DFT results

Measurements on unstrained O2Sn (rutile, P42/mnm) find a refractive index of 2 (approximate).
Task: estimate the PBEsol result for alpha-PbO2-type O2Sn (space group No. 60) (-4.5% biaxial strain in the (100) plane, other dimensions held).
Answer: onset of strong absorption (10 per μm) 4.028 eV, reflectance at 589 nm 14.14 %, refractive index at 589 nm 2.205, extinction coefficient at 589 nm 0.012, refractive index at 193 nm 2.392 and extinction coefficient at 193 nm 0.640

Q: What does TM give for orthorhombic AlB2Ga2N5 (space group No. 44)?
A: The onset of strong absorption (10 per μm) is 4.528 eV, the reflectance at 589 nm is 16.68 %, the refractive index at 589 nm is 2.381, the extinction coefficient at 589 nm is 0.000, the refractive index at 193 nm is 2.998 and the extinction coefficient at 193 nm is 0.719.

Q: What does r2SCAN give for tetragonal AlInIr2Mg2Ti2 (space group No. 115) (+1% biaxial strain in the (001) plane, other dimensions held)?
A: The onset of strong absorption (10 per μm) is 1.475 eV, the reflectance at 589 nm is 58.81 %, the refractive index at 589 nm is 5.337, the extinction coefficient at 589 nm is 3.417, the refractive index at 193 nm is 1.768 and the extinction coefficient at 193 nm is 2.162.

Q: What does PBEsol give for CaBi2HfO6 (space group P-6m2)?
A: The onset of strong absorption (10 per μm) is 2.766 eV, the reflectance at 589 nm is 21.97 %, the refractive index at 589 nm is 2.760, the extinction coefficient at 589 nm is 0.103, the refractive index at 193 nm is 1.838 and the extinction coefficient at 193 nm is 1.460.